First-principles data

When the (110) surface of NbCo2Al3 (P4/mmm) (8.0 Å thick film) is calculated with LDA, the work function φ is 4.8 eV.
We ran PBEsol on the (11-20) surface of ZrTiAs2 (P-3m1) (7.4 Å thick film) and found that its work function φ is 4.2 eV.
We ran HSE06 on the (100) surface of ZrIr2In (I4/mmm) (8.6 Å thick film) and found that its work function φ is 4.1 eV.
When the (001) surface of LaO3 (Cmcm) (10.4 Å thick film) is calculated with PBEsol, the work function φ is 4.6 eV.